{"compound": "TaTiW₂", "space_group": "P3̄m1", "method": "DFT-PBEsol", "electronic density of states near the Fermi level (within about 0.4 eV) [states/eV per atom]": 0.995}
{"compound": "Pb3Si2C3", "system": "neutral C vacancy (site 1 of 3) in a sheet, 32-atom cell", "method": "DFT-PBE", "remark": "doubtful", "electronic density of states near the Fermi level (within about 0.4 eV) [states/eV per atom]": 0.268}
{"compound": "CHfNNb", "space_group": "P4/mmm", "method": "DFT-PBE", "electronic density of states near the Fermi level (within about 0.4 eV) [states/eV per atom]": 0.364}
{"compound": "Be₅Zr", "space_group": "P6/mmm", "method": "DFT-PBE", "electronic density of states near the Fermi level (within about 0.4 eV) [states/eV per atom]": 0.253}